We ran DFT (r2SCAN) on a statistically disordered mixed crystal of TaxNb1−xON (x = 0.5) [P21/c] and found that its volume is 11 Å^3/atom.